crystal & symmetry & system & theory & remark & result \\
\hline
cubic BN & - & fluorine at an interstitial site, charge +1, no free-carrier scattering, 1e20 defects/cm³ & r²SCAN + T-matrix and Boltzmann transport & this method missed its lab check on dopants that give free carriers; the defect's scattering is probably a little low & mean defect-induced phonon scattering rate at 3 THz 0.21 ns⁻¹; mean defect-induced phonon scattering rate at 4 THz 50 ns⁻¹; mean defect-induced phonon scattering rate at 6 THz 3.1 ns⁻¹; mean defect-induced phonon scattering rate at 8 THz 13 ns⁻¹; mean defect-induced phonon scattering rate at 12 THz 70 ns⁻¹; mean defect-induced phonon scattering rate at 16 THz 86 ns⁻¹ \\
reaction Ti(CH3CH(CH2)CH3)CpCl2* + H* → TiCpCl2* + CH3CH(CH3)CH3* on Al-terminated γ-TiAl(110) & - & - & RPBE//rev-vdW-DF2 & this method puts whole depositions too far uphill; may include the slab's own magnetism & ΔE of reaction with adsorbates at infinite separation -1.54 eV \\
the reaction CN* → C* + N* on Ru(10-11) & - & - & rev-vdW-DF2 & this method missed its lab check & energy barrier for the surface reaction from the adsorbed initial state 1.18 eV \\
ZnInGaO$_{4}$ & R3m & yttrium at the zinc position & HSE06 + a hydrogenic model with r²SCAN's band mass & the host's gap may be too narrow; this method missed its lab check & (1+/0) defect level above the top of the valence band 3.01 eV; (1+/0) defect level below the bottom of the conduction band 0.03 eV \\
cubic Y$_{2}$O$_{3}$ & Ia-3 & titanium at the yttrium position, charge +1, on the Y site with 6 O at 2.28 Å, atom: Y with 6 O at 2.24 to 2.37 Å, 3.5 Å from the defect & PBEsol ΔSCF on r²SCAN geometries & such values missed their lab check, which had only other elements & yttrium 3d core-electron binding energy minus its value at the same site in the defect-free lattice 0.35 eV; Y 3d core-level shift with respect to the site-averaged pristine bulk value 0.33 eV \\
reaction between adsorbed Al(N(CH$_{3}$)$_{2}$)3 and adsorbed TaI$_{5}$ yielding Al(N(CH$_{3}$)$_{2}$)3I and TaI$_{4}$ adsorbates on aluminum-terminated Al$_{3}$Ta(110) & - & - & rev-vdW-DF2 & - & Ta-I bond length in the transition state (breaking bond) 3.04 Å; d$_{TS}$(Al-I), forming bond 3.16 Å; ν$_{imag}$ of the transition state (magnitude, slab frozen) 35 cm⁻¹; net Bader charge of the adsorbate at the transition state -2.49 e; ZPE(TS) − ZPE(reactant state) 0.02 eV \\
amorphous indium gallium oxide with an atomic In:Ga ratio of 3:1 & - & O atom (neighbours Ga at 1.81 Å (which has 4 O), In at 2.12 Å (5 O), In at 2.16 Å (5 O); 3.39 Å from the defect) at an O vacancy (charge 0; the missing O was bonded to 4 In; nearest metals In at 1.9 Å, In at 2.1 Å, In at 2.3 Å, In at 3.0 Å and Ga at 3.2 Å) & r²SCAN ΔSCF & not checked against measurements; a learned potential made the glass; it may ionize in a larger cell & O 1s XPS binding energy shift vs. the mean over O atoms in the defect-free film -0.27 eV \\
adsorbate-free Ir(111) & - & O atom (bonded to 3 Ir of the surface) of reacted N2O (split into N2 (on Ir) and O (on Ir)), coverage 0.98 per nm² & r²SCAN ΔSCF on r²SCAN+rVV10 geometries & not checked against measurements; other products may be lower & O 1s core-level shift (CLS) from O bound to N in gas-phase N$_{2}$O after conversion to the vacuum scale by adding the adsorbate-free surface's work function -6.11 eV; O 1s binding-energy shift excluding final-state relaxation, relative to O bound to N in gaseous N$_{2}$O and aligned to the vacuum level by adding the adsorbate-free work function -0.34 eV; electronic relaxation part of the work-function-corrected oxygen 1s XPS shift vs. O attached to N in N$_{2}$O vapour (Φ of the adsorbate-free surface added) -5.77 eV \\